We ran DFT-PBEsol on GaAs (gallium monoarsenide) ([110]–[001] shear strain: +0.75%) and found that its lowest optical phonon at the zone centre (negative if imaginary) is 262.8 cm⁻¹.
When MoNi3Al2 [P4/mmm] is calculated with optPBE-vdW, the volume is 12.5 Å³/atom.
When rhombohedral ZnSiN$_2$ (zinc silicon nitride) [R3m, rhombohedral] is calculated with PET-OMat-S+D3(BJ) (machine-learned potential), the shear modulus (Hill average) is 92.46 GPa, the Young's modulus (Hill average) is 235.6 GPa, the elastic constant C11 is 320.4 GPa, the elastic constant C12 is 108.1 GPa, the elastic constant C13 is 85.59 GPa and the elastic constant C33 is 365.1 GPa.
When monoclinic NaRb$_2$N (sodium rubidium nitride) [C2, monoclinic] is calculated with WC, the shear modulus (Hill average) is 5.67 GPa, the Young's modulus (Hill average) is 15.21 GPa, the Poisson's ratio (Hill average) is 0.342, the longitudinal speed of sound in a polycrystal is 2.838 km/s, the transverse speed of sound in a polycrystal is 1.389 km/s and the elastic Debye temperature is 150.5 K.